Computed values

* interface-adjacent O vacancy for o-HfO$_2$(100) on a-Al$_2$O$_3$, orthorhombic HfO$_2$, 2.8 Å from interface 2, Hf CN = 4: HISS (remark: one site in one model; a metastable level in HSE06; a nearby site is lower; a lower state of another sort isn't counted; the same calculation in HSE06 missed its lab check) transition level above valence band of orthorhombic HfO2 (+2/+1) 4.43 eV
* hydrogen at an interstitial site near the junction of orthorhombic-phase HfO$_2$(100) and amorphous SiO$_2$, 1.5 Å from interface 2 in a-SiO$_2$, bonded to 1 O for q = +1 and to 1 Hf + 1 Si for q = -1: HISS (remark: one site in one model; its depth differs with its charge; the same calculation in HSE06 missed its lab check) transition level above valence band of orthorhombic HfO2 (+1/-1) 5.15 eV